DFT results

Compound & Space group & Case & Method & Remark & Result \\
\hline
bare tungsten(110) & - & reaction HfCp(OMe)3 → C8H13HfO3* + H* (by C-H scission; HfCp(OMe)3 = (cyclopentadienyl)trimethoxohafnium) at a full inhibitor layer of butanethiol (bound by BuSH → C4H9* + S* + ½ H2; 2.7 per nm²), less one molecule per cell,, cell footprint 1.48 nm² & optB88-vdW//r²SCAN+rVV10 & not checked against measurements & transition-state energy relative to the separated reactants -0.98 eV; transition-state destabilization by the inhibitor (positive if raised), inhibited minus uninhibited surface at their respective best sites 1.46 eV; reaction energy to the adsorbed products, relative to the separated reactants -2.25 eV \\
reaction SiH3N(C(CH3)(NCH3))(CH3)* → Me-amd* + SiH3* on Sc/Si-terminated ScSi(010) (axes c < a < b) & - & Me-amd: N,N'-dimethylacetamidinate & harmonic transition-state theory on r²SCAN+rVV10//rev-vdW-DF2 & the same calculation in rev-vdW-DF2 missed its lab check on barriers; the program warned about an electronic state; it probably has a faster way to split & 300 °C reverse rate constant per site at unit coverages, log10(k/s⁻¹) 1.8 \\
γ-indium monoselenide & R3m & Wᵢ defect & DD-RSH-CAM & a lower state may be missing; spin-orbit coupling matters here, and is left out; less sure for a partly filled d or f shell; this method missed its lab check & (+3/+2) thermodynamic transition level above the valence band edge 0.80 eV; (+3/+2) thermodynamic transition level below the conduction band edge 0.65 eV; (+2/0) thermodynamic transition level above the valence band edge 0.95 eV; (+2/0) thermodynamic transition level below the conduction band edge 0.50 eV; (0/−1) thermodynamic transition level above the valence band edge 1.26 eV; (0/−1) thermodynamic transition level below the conduction band edge 0.19 eV \\
gaseous GeCpCl3 & - & name: trichloro(cyclopentadienyl)germane & B2GP-PLYP-D3(BJ)//ωB97X-D3(BJ) & not checked against measurements & vertical ionization potential 8.95 eV; adiabatic ionization energy (AIE) 8.58 eV; EA (vertical) 0.28 eV; EA (adiabatic) 1.40 eV; anion vertical electron detachment energy (VEDE) 3.05 eV \\
gaseous SiBrI2 & - & name: bromodiiodosilyl radical & binary-encounter-Bethe (BEB) theory on Hartree-Fock orbitals with an ωB97M-V threshold & not checked against measurements & k_ion (Maxwellian electrons, kBT = 2 eV) 8.2e-16 m³/s; k_ion (Maxwellian electrons, kBT = 3 eV) 5.9e-15 m³/s; k_ion (Maxwellian electrons, kBT = 5 eV) 3.3e-14 m³/s; k_ion (Maxwellian electrons, kBT = 10 eV) 1.5e-13 m³/s \\
gas-phase dissociative ionization e⁻ + BMe → B + CH3⁺ + 2 e⁻ & - & - & CCSD(T)//ωB97X-D3(BJ) & not checked against measurements & minimum energy thermochemically required for the reaction at 0 K 13.69 eV \\
monoclinic zirconia & - & Cl_O defect, charge +2, spin 1/2, on the O site with 3 Zr at a mean 2.09 Å, about C1 symmetry, nucleus: Cl with 2 O at 2.40 to 2.60 Å and 4 Zr at 2.45 to 2.95 Å, part of the defect, 2.4 Å from the atom with the most spin & HSE06 & this charge is never the stable one; the isotropic part lacks core polarization; in a test radical the isotropic part was over 25% off the all-electron value & ³⁵Cl A-tensor eigenvalue with the smallest absolute value 16.3 MHz; ³⁵Cl A-tensor eigenvalue with the middle absolute value 16.5 MHz; chlorine-35 hyperfine interaction principal value of greatest magnitude 114 MHz \\
F-covered monoclinic HfO₂(1̄11), 18.3 F atoms/nm² & - & reaction Hf(CO)* + 4 F* → Hf vacancy + HfF4(CO)(g) at a top Hf atom (originally bonded to already come out onto the surface, 6.3 Å from its site, and has 6 F), on a reconstructed surface, cell area 1.31 nm² & r²SCAN+rVV10 & not checked against measurements; a state may be metastable; the surface has many rebuilt forms, and lower ones may exist; the surface is metastable, as it has a lower form & ΔE_des of the etch product 2.84 eV \\